Calculated properties

[r²SCAN] InGaZnO4 (amorphous, quench rate = 270 K/ps), Zn atom (bonded to 4 O; 2.54 Å from the defect) at interstitial H (charge -1; as H on metal; nearest metals Ga at 1.5 Å, Zn at 2.5 Å, In at 2.6 Å, Zn at 2.9 Å and In at 3.3 Å) (remark: not checked against measurements; a learned potential made the glass; usually not the lowest form at this charge; without the cell's charged background, about 0.2 eV higher per unit of positive charge; with the core hole its sign may differ): initial-state Zn 1s core-level binding energy shift relative to the Zn average in the defect-free film = -0.56 eV, change in the atom's initial-state Zn 1s binding energy on introducing the defect = -0.64 eV